- monoclinic Be2BrCl3 (#8): PET-OMAD-S+D3(BJ) (machine-learned potential) bulk modulus B 13 GPa
- orthorhombic Ni6AlBi (#25): SCAN DOS within ~0.4 eV of E_F 0.805 states/eV per atom
- WC-type tungsten mononitride, (11-20)-oriented surface, 4.3 Å film: GGA-PBEsol E_vac − E_F 4.48 eV; vs measured: WN (phase not stated): work function = 5 eV (capacitor top electrode material)
- indium monoantimonide, (010) film, about 9 Å thick, with As for the outermost Sb: LDA (remark: doubtful) DOS within ~0.2 eV of E_F 0.497 states/eV per atom